Computed values

At the AFQMC on cohesion (with the RPA's size correction) level, LiBeAlO3 (#160) shows a cohesive energy by AFQMC of 5.83 eV per atom and a share of the cohesive energy that comes from correlation of 28 %.
According to r2SCAN meta-GGA, a SrCaCoN2(100) slab (#12) has a surface energy of 0.7 J/m².